{"formula": "InMe3 adsorbed on GaAs(100)-(2×2), ending in As dimers with one H each", "case": "molecular adsorption, coverage 0.78 nm⁻²", "xc": "r²SCAN+rVV10", "remark": "at best metastable, as a reacted form is lower in r2SCAN+rVV10", "min. d(In–As), adsorbate In to surface As [Å]": 2.88, "largest In-C bond length change upon adsorption [Å]": 0.029}